Calculated properties

According to r2SCAN meta-GGA, a free-standing 0.61 nm thick (111) film of CoSi2 [Fm-3m] (6 atomic layers, both faces Si-terminated and cut 0.77 Å above the next Co layer, with 8.2 Cl atoms/nm² adsorbed in an ordered layer on the top face, 300 K, current along [10-1], by projection on atomic spheres) has a layer-resolved ballistic conductance fraction (layer 6 from the top, Si plane) of 8.6 %. According to ωB97X-D3(BJ), the addition MoO2I2(g) + H2(g) → Mo(OH)2I2(g) has a Hirshfeld partial charge on the Mo atom of the first reactant of 0.75 e, a hydrogen-hydrogen internuclear separation in the reacting bond of the second reactant of 0.76 Å and a H-H Mayer bond order (reacting bond, second reactant) of 1.00. At the rev-vdW-DF2 level, an adlayer of Cp on Al-terminated θ-CuAl2(001) (1.83 nm² cell) shows a work function at an adsorbate density of 2.2 nm⁻² of 4.03 eV, an adsorbate Bader charge, averaged over the adlayer, at 2.2 adsorbates/nm² of -1.28 e, a work function at an adsorbate density of 2.7 nm⁻² of 4.18 eV, an adsorbate Bader charge, averaged over the adlayer, at 2.7 adsorbates/nm² of -1.61 e, a work function at an adsorbate density of 3.8 nm⁻² of 4.17 eV and an adsorbate Bader charge, averaged over the adlayer, at 3.8 adsorbates/nm² of -1.18 e. At the RPBE//r2SCAN+rVV10 level, the reaction H2 → H* + H* on clean RuO2(110) (1.18 nm² cell) (remark: r2SCAN+rVV10 missed its lab check on barriers; its electronic state is in doubt; r2SCAN+rVV10's magnetism here may be an artefact) shows an E_TS − E_IS, with the adsorbed state as initial state (IS) of 0.39 eV and an apparent barrier (transition state vs. separated reactants) of 0.22 eV. According to ωB97X-D3(BJ), gaseous MoF3Cl⁻ (quartet, anion of: chlorotrifluoromolybdenum) has a zero-point vibrational energy (ZPVE) of 0.178 eV, a lowest normal-mode frequency (harmonic) of 85 cm-1 and a highest harmonic vibrational frequency of 597 cm-1. According to r2SCAN-D4/SMD//B3LYP-D4, the aqueous-phase reaction of F⁻ with SiHF2-SiH3 (Si cluster model) that breaks the Si-Si bond (3 further explicit waters, etchant at 1 mol/L, associative path) (remark: this method missed its lab check) has a Gibbs free energy of activation ΔG‡ at 25 °C for the greatest climb from the reactants or any previously reached minimum of 61.4 kJ/mol and a per-bond log10 TST rate (rate in s⁻¹) for 1 M etchant at T = 25 °C of 2.0. At the HSE06+rVV10 on r2SCAN+rVV10 geometries level, one Sr atom on free-standing monolayer h-BN with a four-atom hole (one B and its three neighbours) (remark: not checked against measurements) shows an energy barrier for passing through the monolayer from the landing site of 1.43 eV. According to scalar-relativistic Hartree-Fock, the Ne–Sc pair (neutral atoms, isolated) (lowest electronic state found, spin-unrestricted) (remark: unlike r2SCAN's) has a N_α − N_β at R = 0.9 Å of 3. At the r2SCAN + T-matrix and Boltzmann transport level, the point defect W_In in bixbyite diindium trioxide (C2-symmetric In site, charge +3, no free-carrier scattering, 1e20 defects/cm³) (remark: this method missed its lab check on dopants that give free carriers) shows a mean inverse phonon lifetime at 0.5 THz from the defect mass difference alone of 0.0058 ns⁻¹, a mean inverse phonon lifetime at 1 THz from the defect mass difference alone of 0.10 ns⁻¹, a mean inverse phonon lifetime at 1.5 THz from the defect mass difference alone of 0.63 ns⁻¹, a mean inverse phonon lifetime at 2 THz from the defect mass difference alone of 2.9 ns⁻¹, a mean inverse phonon lifetime at 3 THz from the defect mass difference alone of 20 ns⁻¹ and a mean inverse phonon lifetime at 4 THz from the defect mass difference alone of 24 ns⁻¹. According to r2SCAN on r2SCAN+rVV10 geometries, the reaction Zn-O + H2O → Zn-OH + H-O of one molecule with one Zn-O bond in amorphous phase of Zn2SiO4 (at one 2.09 Å bond picked for a low product, with the attacked Zn bonded to 4 O, and the leaving O to 1 Si and 2 Zn at angles of 97° and 137° to the bond) (remark: barely checked against measurements; a learned potential made the glass; probably about 0.2 eV too low, to judge by coupled cluster on molecules; the search is unsure in glasses with a metal; a higher saddle may lie on the way) has a relative TS energy ΔE_TS (w.r.t. the gas-phase reactant and guest-free glass) of -0.15 eV and an activation energy relative to the molecule's lowest-energy state next to the bond of 0.70 eV. According to transition-state theory on r2SCAN+rVV10, the reaction SiHCl3(g) → SiHCl2* + Cl* (dissociative adsorption) at the two atoms of one dimer (bare Si and bare Si) on H-passivated Si(001)-2×1, except at the reaction site, with a single Sb atom in the closest non-bonded top-layer site of the same type (no H on Sb, 2.36 nm² cell) (remark: this method missed its lab check on barriers) has a log10 of the rate coefficient in s⁻¹ for crossing the barrier out of the adsorbed state at 800 °C of 11.0 and a log10 of the rate coefficient in s⁻¹ for crossing the barrier out of the adsorbed state at 1000 °C of 11.1. At the a collision-limit estimate on CCSD(T)//PBE0-D3(BJ) level, the gas-phase reaction ZnH(vinyl) → ZnH + vinyl (remark: not checked against measurements) shows an upper bound on log10(k∞/s⁻¹) at 200 °C of -21.0, an upper bound on log10(k∞/s⁻¹) at 300 °C of -14.3 and an upper bound on log10(k∞/s⁻¹) at 400 °C of -9.5. According to TASK on r2SCAN+rVV10 geometries, a shorted capacitor of polar (Pca21) Hf0.5Zr0.5O2 (111) between Ru(0001) electrodes (6 cation planes thick, ordered alloy, hcp Ru strained to fit the film, abrupt single-domain model, polarization counted from cubic fluorite, with La in place of all the outermost cations and 1/2 O removed for each outermost cation at its top interface, polarized away from the top interface) (remark: not checked against measurements) has a normal component of the electric field within the film (negative if directed against the polarisation) of -3.3 MV/cm. According to r2SCAN on PBEsol geometries, Ta45Si30N25 in the amorphous state (melt-quenched) (remark: a learned potential made the glass) has an approximate Ta share of the PDOS at E_F of 85 %, an approximate Si share of the PDOS at E_F of 8 % and an approximate N share of the PDOS at E_F of 7 %. According to ωB97M-V//PBE0-D3(BJ), the gas-phase reaction MoO2I → MoO2 + I (remark: not checked against measurements) has a ΔH_rxn at 298 K of 294.0 kJ/mol. According to DFT (PBEsol), rock-salt tin monoarsenide [Fm-3m] (remark: not checked against measurements; the phonons aren't converged) has a ρλ at constant λ of 9.33 ×10⁻¹⁶ Ω m². At the ωB97M-V//ωB97X-D3(BJ) level, gaseous HfEt(NMe2)3 (name: tris(dimethylamido)(ethyl)hafnium) (remark: not checked against measurements) shows an IE_v of 7.92 eV and an IP_ad (cation rearranges during geometry optimization) of 7.15 eV. According to RPBE + transition-state theory with r2SCAN vibrations, AuAl [P21/m] (0.2 at.% excess Al, cell with β = 92°) (remark: the same calculation in r2SCAN missed its lab check on diffusion in compounds; a lower path may exist) has a Arrhenius activation energy at 300 °C of the net-transport (not tracer) diffusivity of Au (across (100)) of 1.37 eV, a log10 of the net-transport (not tracer) diffusivity of Au in cm²/s at 100 °C (across (100)) of -20.9, a log10 of the net-transport (not tracer) diffusivity of Au in cm²/s at 300 °C (across (100)) of -14.5 and a log10 of the net-transport (not tracer) diffusivity of Au in cm²/s at 400 °C (across (100)) of -12.7. At the RPBE//rev-vdW-DF2 level, the N2 adsorbate on (021)-oriented C49 TiSi2 terminated by its Si plane (lattice constants a < c < b) (remark: the same calculation in rev-vdW-DF2 missed its lab check) shows an adsorption energy (negative values indicate binding) of 0.46 eV and a formation energy relative to NH3(g) and H2(g) of 2.07 eV. At the r2SCAN+rVV10 level, Hf(NEt2)4 adsorbed on bare Cu(111) (coverage 0.67 per nm², intact) shows a shortest adsorbate–surface H–Cu distance of 2.00 Å, a maximum change in C–H bond length upon adsorption of 0.030 Å, a maximum change in Hf–N bond length upon adsorption of 0.023 Å and a maximum change in C–N bond length upon adsorption of -0.017 Å. At the HSE06-D3(BJ)//r2SCAN+rVV10 level, the reaction H2 → H* + H* on OH-covered wurtzite CoO(0001) (5.7 bridging OH/nm²) as a model for the native oxide on Co (1.40 nm² cell) (remark: r2SCAN+rVV10 missed its lab check on barriers) shows an E_TS − E_IS, with the adsorbed state as initial state (IS) of 0.43 eV and an apparent barrier (transition state vs. separated reactants) of 0.31 eV. According to HSE06 hybrid DFT, Mn on Hf's site in monoclinic HfO2 [P21/c] (charge -2, spin 5/2, about C1 symmetry, nucleus: Mn with 7 O at 2.09 to 2.44 Å, part of the defect and with the most spin) (remark: not checked against measurements) has a C_Q(⁵⁵Mn) of 17.0 MHz and a η_Q of 0.26. At the optB88-vdW//rev-vdW-DF2 level, the reaction Ti(N(CH3)2)2(NH3)Cl2* → Ti(N(CH3)2)2Cl2* + NH3* on N/Ti-terminated TiN(100) (remark: the same calculation in rev-vdW-DF2 missed its lab check) shows an activation energy (E_a) relative to the adsorbed reactant state of 1.23 eV. At the r2SCAN+rVV10 level, a Si dangling bond (backed by three Si, a model of the Pb1 centre) near the interface of SiO2 on Si(001) (0.6 Å into the Si from interface 2, total charge 0, reaction: Si-H + NH3 → Si-NH2 + H2) (remark: one path at one site in one model; an end point may not be fully relaxed; more than one step, with one saddle converged; not checked against measurements) shows an energy of the transition state with respect to a lone neutral passivated site and a free NH3 molecule of 1.48 eV.